Zr9Co7In14 in Fm-3m / r2SCAN / vibrational free energy (50 K) 26 meV/atom / vibrational free energy (100 K) 21 meV/atom / vibrational free energy (200 K) -1 meV/atom / vibrational free energy (298 K) -35 meV/atom / vibrational free energy (600 K) -180 meV/atom / vibrational free energy (1000 K) -434 meV/atom